| formula | space group | system | functional | remark | activation energy for diffusion in the basal plane (formation + migration), stoichiometric crystal at 300 °C [eV] | Q∥c (formation plus migration), stoichiometric crystal at 300 °C [eV] |
|---|---|---|---|---|---|---|
| molybdenum disilicide | I4/mmm | Mo_i | RPBE | the same calculation in r2SCAN missed its lab check on diffusion in compounds; its lowest form is Mo on Si's site plus Si interstitial; a lower path may exist; may not be converged with the cell's size | 9.38 | 10.56 |